Computed values

HSE06 predicts that Rb₂MgI₄ (rubidium magnesium iodide) (No. 139) has a formation enthalpy of -1.49 eV per atom.